DFT results

| Compound | Symmetry | Method | Result |
|---|---|---|---|
| P₄S₂Se₂ | No. 36 | r²SCAN+D4 | calculated VBM–CBM gap 1.87 eV |
| F₆IrNaTl₂ | No. 225 | DFT-HSE06 | calculated lowest direct bandgap 3.65 eV |
| Be₂Ni | No. 70 | DFT-r2SCAN | volume per atom 8.5 A^3/atom |
| Fe₅Li₃S₈ | No. 82 | r²SCAN+rVV10 | calculated lowest direct bandgap 0.41 eV |